DFT results

With DFT-r2SCAN, we obtain for layered lithium niobite a r2SCAN-calculated ε_inf of 8.26. Calculations on Cs2NaBiCl6 (space group Fm-3m) with DFT-r2SCAN yield a r2SCAN-calculated ε_inf of 2.97. Calculations on ClKMgTe (space group P2_1/c, No. 14) with DFT-r2SCAN yield a r2SCAN-calculated ε_inf of 3.80. With DFT-r2SCAN, we obtain for S14Sb4W7 (space group P-3, No. 147) a r2SCAN-calculated ε_inf of 10.61.